Compound; Space group; System; Method; Remark; Result
fcc Al(111) with a Cl coverage of 3.6 atoms/nm², randomly deposited and annealed; -; mean of 2 samples, 111 Å² surface cell; PBEsol + Boltzmann transport; the same calculation in r2SCAN missed its lab check; "diffuseness 1 - p of electron scattering (share of drift momentum lost, 0 if specular) 0.622; added resistivity times thickness per surface of a thick film 5.56 μΩ cm nm"
In4 Pd1 Sr1; Cmcm; r2SCAN structure, axes a < c < b; PBEsol; -; ballistic conductance per area (across the (111) plane) 0.498 ×10¹⁵ S/m²